{"formula": "fluorite-type platinum dialuminide", "sg": "Fm-3m", "case": "under an applied pressure of 1.5 GPa", "xc": "PBEsol+SOC", "density of states within about 0.2 eV of the Fermi level [states/eV per atom]": 0.387, "mean Fermi velocity [10⁵ m/s]": 9.565}
{"formula": "intermetallic NiCu3", "sg": "Pm-3m", "case": "using the PtCu3 cell parameters", "xc": "DFT-PBEsol", "remark": "doubtful", "density of states within about 0.2 eV of the Fermi level [states/eV per atom]": 0.609, "mean Fermi velocity [10⁵ m/s]": 3.879}
{"formula": "Nb4Al2CN", "sg": "P-3m1", "xc": "PET-MAD-S 1.6 (machine-learned potential)", "bulk modulus [GPa]": 179}
{"formula": "cadmium zinc sulfide Cd2ZnS3", "sg": "I-4m2", "xc": "PET-OMAD-S+D3(BJ) (machine-learned potential)", "mean lattice thermal conductivity at 300 K [W/(m K)]": 9.536, "lattice thermal conductivity across the c axis at 300 K [W/(m K)]": 10.57, "mean lattice thermal conductivity at 300 K with a single isotope of each element [W/(m K)]": 9.964}
{"formula": "InBPSb", "sg": "R3m", "case": "biaxial ε_∥ = +3%, (0001) plane", "xc": "HSE06@PBE", "calculated smallest direct gap [eV]": 0.981}
{"formula": "VB2", "sg": "P6/mmm", "case": "on the lattice of TaB2", "experiment": "unstrained VB2 (AlB2 type, P6/mmm): resistivity 16 μΩ cm (293 K)", "xc": "DFT-PBEsol", "resistivity at 300 K [μΩ cm]": 24.5}
{"formula": "C15 NaAu2", "xc": "DFT-PBEsol", "Poisson's ratio (Hill average)": 0.336, "longitudinal speed of sound in a polycrystal [km/s]": 3.347, "transverse speed of sound in a polycrystal [km/s]": 1.663, "elastic Debye temperature [K]": 205.6}
{"formula": "intermetallic Zr2Ni", "sg": "I4/mcm", "case": "under an applied pressure of 3 GPa", "xc": "DFT (r2SCAN)", "density of states within about 0.2 eV of the Fermi level [states/eV per atom]": 0.915, "Drude plasma energy (mean over directions) [eV]": 3.296, "Drude plasma energy (in the basal plane) [eV]": 3.500, "Drude plasma energy (along c) [eV]": 2.845, "resistivity times mean free path, ρλ (mean over directions) [10⁻¹⁶ Ω m²]": 13.50, "resistivity times mean free path, ρλ (in the basal plane) [10⁻¹⁶ Ω m²]": 12.52}
{"formula": "rhombohedral germanium telluride", "case": "biaxial ε_∥ = -1%, (0001) plane", "experiment": "unstrained GeTe (rhombohedral, R3m): highest zone-centre phonon 122 cm⁻¹ (A1 mode, Raman)", "xc": "DFT-PBEsol", "remark": "without LO-TO splitting", "top optical phonon [cm⁻¹]": 129}
{"formula": "ringwoodite (magnesium orthosilicate)", "case": "biaxial ε_∥ = -1.6%, (001) plane", "experiment": "unstrained Mg2SiO4 (forsterite, Pnma): band gap 8.8 eV (298 K, approximate value)", "xc": "DFT (r2SCAN)", "calculated band gap [eV]": 6.05}
{"formula": "GaBAsSb", "sg": "R3m", "case": "biaxial ε_∥ = +1.6%, (0001) plane", "xc": "DFT-PBEsol", "elastic constant C33 [GPa]": 180.7, "elastic constant C44 [GPa]": 48.88, "energy relative to the unstrained cell [meV/atom]": 5.640, "mean in-plane stress, positive in tension [GPa]": 2.928, "Poisson's ratio (Hill average)": 0.197, "longitudinal speed of sound in a polycrystal [km/s]": 5.181}
{"formula": "HgAl2Te4", "sg": "I-4", "xc": "DFT-PBEsol", "shear modulus (Hill average) [GPa]": 17.39, "Young's modulus (Hill average) [GPa]": 43.81, "elastic constant C11 [GPa]": 44.88, "elastic constant C12 [GPa]": 19.41, "elastic constant C13 [GPa]": 25.02}
{"formula": "SrAs2O6", "sg": "P-31m", "xc": "DFT-PBEsol", "remark": "without LO-TO splitting", "top optical phonon [cm⁻¹]": 727}
{"formula": "CaF2", "sg": "Fm-3m", "xc": "PBE+D3", "hole mass (harmonic mean over directions) [m_e]": 2.020}
{"formula": "InAl2P2Sb", "sg": "P3m1", "xc": "DFT-PBEsol", "remark": "without LO-TO splitting", "top optical phonon [cm⁻¹]": 403}
{"formula": "2H-CuYO2", "sg": "P63/mmc", "experiment": "CuYO2 (phase not stated): optical gap 3.5 eV", "xc": "PBE+D2", "calculated band gap [eV]": 2.76}